gas-phase dissociative electron attachment e⁻ + Se(NHMe)(NEtMe) → Se(NHMe) + NEtMe⁻ / PBE0-D3(BJ)//ωB97X-D3(BJ) (remark: not checked against measurements) / thermochemical threshold energy at 0 K 1.25 eV
the gas-phase ion-pair formation e⁻ + GaMe2(hmds) → GaMe(hmds)⁺ + CH3⁻ + e⁻, hmds: bis(trimethylsilyl)amido / PBE0-D3(BJ)//ωB97X-D3(BJ) (remark: not checked against measurements) / thermochemical threshold energy at 0 K 8.63 eV